At the PET-MAD-S 1.6 (machine-learned potential) level, AsGa2InP2 in #44 shows a Debye temperature ΘD from the average sound velocity of 338.0 K.

According to DFT (PBEsol), Au3CuSn4 in #12 has a ΔHf of -0.18 eV per atom.

According to r2SCAN meta-GGA, a (11-20) slab of ordered HgS0.6Te0.4 in #160 (4.4 Å thick layer) has a conduction band minimum below the vacuum level of 3.82 eV.

According to DFT (PBE), a (11-20) slab of CdHgS5Zn3 in #160 (7.8 Å thick layer) (remark: doubtful: it includes the strain energy of another functional's geometry) has a surface formation energy of 0.32 J/m2.